Simulation summary

crystal, system, method, remark, "In 1s binding energy shift in the initial-state approximation, relative to the In mean in the pristine film [eV]", "initial-state contribution to the In 1s binding energy shift, referenced to the same atom with no defect present [eV]"
InGaZnO4 in a low-density amorphous state at 5.53 g/cm³, "In atom (with a share of the trapped electrons; neighbours O at 2.11, 2.14, 2.32 and 2.47 Å; nearest metal Ga at 2.64 Å; 1.71 Å from the defect) at an O vacancy (charge 0; the missing O was bonded to 1 In and 2 Ga; nearest metals Ga at 1.6 Å, In at 1.7 Å, Ga at 2.5 Å, Zn at 3.0 Å and Ga at 3.5 Å)", DFT (r2SCAN), not checked against measurements; a learned potential made the glass; with the core hole its sign may differ, 0.24, 0.29